Computed values

Formula, Symmetry, Method, Result
Cs2Ag2CaBr6, C2/m, HSE, computed smallest direct gap 3.90 eV; computed band gap with SOC 3.76 eV
SnBr4·5H2O, C2/c, HSE, computed smallest direct gap 3.56 eV; computed band gap with SOC 3.49 eV; computed smallest same-k valence-to-conduction gap with SOC 3.49 eV
C5H4MgN2O5, "P21, No. 4", HSE, computed smallest direct gap 4.68 eV; computed band gap with SOC 4.61 eV
Rb3CeAc2O6, "C2/m, No. 12", HSE, computed smallest direct gap 2.36 eV
Na2SrCoV2O8, "P21/c, No. 14", r2SCAN+U, computed smallest direct gap 2.97 eV
MoTeS, "R3m, No. 160", HSE, computed smallest direct gap 1.84 eV; computed band gap with SOC 0.92 eV; computed smallest same-k valence-to-conduction gap with SOC 1.67 eV
CsSrBr2Cl, P4/mmm, r2SCAN+rVV10, computed smallest direct gap 5.27 eV
FeCrV4O12, C2, HSE, computed smallest direct gap 2.42 eV
Ag6SeSCl2, P1, r²SCAN, computed smallest direct gap 1.46 eV
K2Hg2NiBr8, "P-1, No. 2", HSE, computed smallest direct gap 2.63 eV; computed band gap with SOC 2.62 eV
C5H11NO5S, "P-1, No. 2", HSE, computed smallest direct gap 7.07 eV; computed band gap with SOC 6.94 eV
ordered Hg0.25Zn0.75S, "Pmn21, No. 31", GW (G0W0 from r2SCAN), computed smallest direct gap 2.65 eV; renormalisation factor Z at the valence-band maximum 0.77; quasiparticle weight at the conduction band minimum 0.80; computed band gap with SOC 2.65 eV; computed smallest same-k valence-to-conduction gap with SOC 2.65 eV